Computed values

Si4C3Ge [P-43m], -3% biaxial strain in the (001) plane / PBEsol+D3(BJ) (remark: doubtful: the k-mesh, or the interpolation on it, may be too coarse) / average DOS within approximately ±0.2 eV of the Fermi level 0.175 states/eV per atom
Ba2ZnTe2F2 [P-4m2] / SevenNet-0 (machine-learned potential) (remark: without LO-TO splitting) / highest-frequency Γ mode without LO–TO splitting 240 cm-1